DFT results

DFT-HSE06 gives indium(III) bromide (space group C2/m, no. 12) a calculated minimum direct energy gap of 3.76 eV and a calculated E_gap with SO coupling of 3.64 eV.
DFT-HSE06 predicts that Na3Co2SbO6 (space group C2/m) has a calculated minimum direct energy gap of 3.19 eV and a calculated E_gap with SO coupling of 2.99 eV.